[HISS] β-ZrSi [Cmcm], under biaxial strain of +3% in the (010) plane (remark: without LO-TO splitting): highest phonon wavenumber at q = 0 (without LO–TO splitting) = 363 cm-1
[PET-MAD-S 1.6 (machine-learned potential)] GaAl3BAs5 [R3m], under biaxial strain of +1.5% in the (0001) plane: mean atomic volume = 21.6 Å3/atom
[LDA (VWN)] VRh [P2/m]: density of states within about 0.2 eV of the Fermi energy = 0.753 states/eV per atom
[HISS] In4SbN3 [P-43m]: density of states within about 0.4 eV of the Fermi energy = 0.221 states/eV per atom
[DFT (LDA)] MgIn2HfO6 [R3]: calculated band gap E_g = 2.61 eV
[rSCAN] TiNbGe [Pmm2] (remark: doubtful: it includes the strain energy of another functional's geometry): ΔH_f = -0.59 eV/atom
[DFT-r2SCAN] GaAl2N3 [I4/mmm], under biaxial strain of -2.4% in the (001) plane: mean atomic volume = 8.4 Å3/atom
[DFT-PBEsol] Au2In2PbSb [R3m]: C33 = 83.86 GPa, C44 = 11.66 GPa, ν_H = 0.415, polycrystalline longitudinal elastic wave velocity v_l = 2.862 km s⁻¹, transverse sound velocity v_t of the polycrystalline aggregate = 1.090 km s⁻¹, θ_D^el = 125.8 K
[GFN1-xTB (tight binding)] GeSi5C5Sn [P3m1]: mean atomic volume = 13.0 Å3/atom
[DFT-PBEsol] MgCdSnS3 [Cm]: mean atomic volume = 20.4 Å3/atom
[DFT-r2SCAN] HfCu3S4 [P-43m]: a-axis lattice constant = 5.533 Å, density ρ = 4.877 g/cm3, mean distance to the closest neighbouring atom = 2.380 Å, S–neighbour distance averaged over the 4 closest atoms = 2.386 Å
[SevenNet-l3i5+D3(BJ) (machine-learned potential)] YCd2AsO6 [R3]: lowest optical phonon frequency at Γ (imaginary shown as negative) = 83.62 cm-1
[PET-OMAD-S (machine-learned potential)] RbKNaP [P63mc]: mean atomic volume = 31.5 Å3/atom
[DFT (LDA)] Co2NbSi2 [I4/mmm]: mean atomic volume = 12.3 Å3/atom
[DFT-PBEsol] wurtzite InP, -0.8% strain applied along the [11-20] axis: lowest optical phonon frequency at Γ (imaginary shown as negative) = 49.75 cm-1
[DFT (LDA)] Ca2NI [P63/mmc]: relative permittivity ε_r (electronic contribution, averaged over directions) = 5.797, static refractive index n(0) averaged over directions = 2.408, extraordinary minus ordinary refractive index = 0.008
[PBE0] chalcopyrite CdGeP2 [I-42d], under biaxial strain of +0.5% in the (001) plane: lowest optical phonon frequency at Γ (imaginary shown as negative) = 67.76 cm-1
[PET-OMat-S (machine-learned potential)] ordered In0.5Ga0.5AlBSb3 [Cm]: mean atomic volume = 27.1 Å3/atom
[DFT-r2SCAN] La3LuO6 [P3m1], under 5 GPa pressure: calculated band gap E_g = 4.25 eV
[DFT-PBEsol] AgCuF6 [R-3]: total magnetic moment per atom = 0.00 Bohr magnetons per atom
[DFT-HSE06] Al5Ga [C2]: ΔH_f = 0.19 eV/atom
[DFT-PBEsol] ZnRhF6 [R-3], under biaxial strain of +0.8% in the (0001) plane (remark: without LO-TO splitting): highest phonon wavenumber at q = 0 (without LO–TO splitting) = 598 cm-1
[DFT-r2SCAN] YPd [Cmcm], +2.4% uniaxial strain along [010]: density of states within about 0.2 eV of the Fermi energy = 0.681 states/eV per atom, average electron speed at the Fermi level = 4.846 10⁵ m/s, uniaxial normal stress (compression negative) = 1.649 GPa
[PBEsol+DMFT] BaRh2Ge2 [I4/mmm], same cell size and shape as BaAg2Ge2: largest paramagnetic-state d-shell local moment at long times = 0.124 μ_B, highest instantaneous on-site magnetic moment of the d electrons = 1.156 μ_B, QP mass enhancement = 1.125
[DFT-PBEsol] ordered Cd0.5Zn0.5In2O4 [R3m]: electron effective mass m* = 0.15 m₀
[PET-OMAD-S (machine-learned potential)] infinite-layer SrCuO2 [P4/mmm], +2.25% shear strain between [110] and [001]: lowest optical phonon frequency at Γ (imaginary shown as negative) = 144.2 cm-1
[DFT-PBEsol] La2NiAg [R3m]: mean atomic volume = 26.5 Å3/atom
[r²SCAN+rVV10+SOC] Ba3Pb2SnS6 [C2]: mean atomic volume = 29.6 Å3/atom
[DFT-PBEsol] CrPt2Ni2 [C2/m], same cell size and shape as WPt2Ni2: total magnetic moment per atom = 0.13 Bohr magnetons per atom
[GAM] Ag5Au [Pmmm]: ΔH_f = -0.02 eV/atom
[DFT-PBEsol] Ca2CoO3 [P-3m1]: compression modulus = 141 GPa
[HSE06+D3(BJ)] Ge3Ga3Sb3Se2S [P31m]: electron effective mass m* = 0.13 m₀